r²SCAN run on monoclinic potassium ferricyanide finished: m_h at 7° to [100] = 15 m0, hole effective mass along [010] = 38 m0, hole effective mass at 7° from the normal to the ab plane = 41 m0
r²SCAN+U run on Fe5Mn3O12 (P1, no. 1) finished: hole effective mass along the c axis = 13 m0
r²SCAN+rVV10 run on At2Cr (C2/m, no. 12) finished: hole effective mass at 8° from [10−1] = 1.2 m0, hole effective mass at 8° from [101] = 3.6 m0, hole effective mass along [010] = 4.6 m0
r²SCAN+rVV10 run on CsK2In3Cl6 (C2/m) finished: hole effective mass along [010] = 1.4 m0, hole effective mass along the c axis = 2.4 m0
r²SCAN+rVV10 run on GaPSiSr2 (P21/m, no. 11) finished: hole effective mass along [010] = 0.11 m0, hole effective mass at 5° from the normal to the ab plane = 0.76 m0, m_h at 5° to [100] = 1.5 m0
r²SCAN run on CsCuH6Ni (P312, no. 149) finished: in-plane (ab) hole effective mass = 0.57 m0, hole effective mass along the c axis = 9.2 m0
r²SCAN+rVV10 run on ScBr3 (R-3) finished: in-plane (ab) hole effective mass = 3.7 m0, hole effective mass along the c axis = 0.67 m0
r²SCAN run on Cu2MnS4Ti (I-42m, no. 121) finished: in-plane (ab) hole effective mass = 3.0 m0, hole effective mass along the c axis = 1.9 m0
r²SCAN+rVV10 run on Cl8CsLaZn2 (R-3, no. 148) finished: in-plane (ab) hole effective mass = 6.6 m0
r²SCAN run on CsAsOF4 (P21/c) finished: m*_h,a = 11 m0
r²SCAN run on MgO9P3 (Cc, no. 9) finished: m_h at 13° to [100] = 17 m0, hole effective mass at 13° from the normal to the ab plane = 34 m0, hole effective mass along [010] = 44 m0
r²SCAN+U run on BaErFe4O7 (C2, no. 5) finished: hole effective mass at 17° from the normal to the ab plane = 4.2 m0, m_h at 17° to [100] = 5.8 m0, hole effective mass along [010] = 7.8 m0
r²SCAN run on AgO3Te (P21/m, no. 11) finished: hole effective mass at 4° from [10−1] = 2.0 m0, hole effective mass at 18° from [101] = 4.8 m0, hole effective mass along [010] = 13 m0
r²SCAN+rVV10 run on C11H18Cl2N4OPdS (P-1, no. 2) finished: m_h* (3° from b) = 29 m0
r²SCAN+U+rVV10 run on Br8CrIn3Tl3 (C2/m, no. 12) finished: hole effective mass at 7° from the c axis = 0.41 m0, hole effective mass along [010] = 0.43 m0, hole mass 7° off the bc-plane normal = 0.89 m0
r²SCAN run on O7TaY3 (P1, no. 1) finished: m_h* (16° from b) = 1.8 m0, hole mass 16° off the bc-plane normal = 6.1 m0
r²SCAN+rVV10 run on CaI3Rb (Cmcm, no. 63) finished: m*_h,a = 1.1 m0, hole effective mass along the c axis = 2.2 m0, hole effective mass along [010] = 3.1 m0
r²SCAN+U run on Sr2LaWO6 (C2/m) finished: hole effective mass at 5° from the c axis = 3.9 m0, hole effective mass along [010] = 4.2 m0, hole mass 5° off the bc-plane normal = 31 m0
r²SCAN+rVV10 run on C8H16 (P21/c, no. 14) finished: hole effective mass at 4° from [10−1] = 1.8 m0, hole mass 28° off the bc-plane normal = 2.7 m0, hole effective mass along [010] = 3.6 m0
r²SCAN run on K3NpO6Rb2 (C2/m, no. 12) finished: hole effective mass along [010] = 6.1 m0, hole mass 11° off the bc-plane normal = 7.0 m0, hole effective mass at 11° from the c axis = 21 m0
r²SCAN+rVV10 run on arsenic pentasulfide (Fdd2, no. 43) finished: m*_h,a = 0.92 m0, hole effective mass along the c axis = 1.1 m0, hole effective mass along [010] = 6.4 m0
r²SCAN+U run on CaCrO7P2 (P21/c, no. 14) finished: hole effective mass at 5° from the c axis = 19 m0
r²SCAN+rVV10 run on MgNa2Se4U (P2/m, no. 10) finished: hole effective mass along [010] = 0.53 m0
r²SCAN+rVV10 run on CsMnS3Sb (Cmcm, no. 63) finished: hole effective mass along the c axis = 0.12 m0, m*_h,a = 0.75 m0, hole effective mass along [010] = 3.3 m0
r²SCAN+rVV10 run on Cl5Fr2OTa (I4mm, no. 107) finished: in-plane (ab) hole effective mass = 3.0 m0, hole effective mass along the c axis = 4.5 m0
r²SCAN run on BBe2FO3 (R-3c, no. 167) finished: in-plane (ab) hole effective mass = 1.8 m0, hole effective mass along the c axis = 5.0 m0
r²SCAN+U+rVV10 run on Br4Cl3Cr3S (P3m1, no. 156) finished: in-plane (ab) hole effective mass = 5.7 m0, hole effective mass along the c axis = 10 m0
r²SCAN run on NpO6Sr2Y (P21/c, no. 14) finished: hole effective mass along the c axis = 6.8 m0, hole effective mass along [010] = 8.4 m0
r²SCAN+rVV10 run on InKSb (C2/m, no. 12) finished: hole effective mass at 8° from [10−1] = 0.27 m0, hole effective mass at 12° from [101] = 1.0 m0, hole effective mass along [010] = 1.2 m0
r²SCAN+rVV10 run on Tl2ZnSe4 (I-4) finished: in-plane (ab) hole effective mass = 0.56 m0, hole effective mass along the c axis = 0.70 m0
r²SCAN run on B4CuHo2O10 (P21/c, no. 14) finished: m*_h,a = 26 m0, hole effective mass along [010] = 32 m0
r²SCAN run on BaCuLuS3 (Cmcm, no. 63) finished: m*_h,a = 0.50 m0, hole effective mass along the c axis = 1.4 m0, hole effective mass along [010] = 2.3 m0